CeTh2C6 (C2/c); r²SCAN; bulk modulus B 96 GPa
Al4NiCoLaCa (P2_1/m, no. 11); PBEsol; bulk modulus B 71 GPa
Zr2KBO2 (P-3m1, no. 164); r²SCAN; bulk modulus B 122 GPa
MoHf4N5 (I4/m, no. 87); r²SCAN; bulk modulus B 288 GPa
Hf3Sc4O12 (P1, no. 1); r²SCAN; bulk modulus B 203 GPa
Sn4Y15Cs3Se14 (P-1, no. 2); r²SCAN; bulk modulus B 55 GPa
BiLaLi2Te (R-3m, no. 166); r2SCAN+D4; bulk modulus B 21 GPa
Na6O9S2 (Fm-3m, no. 225); r²SCAN; bulk modulus B 49 GPa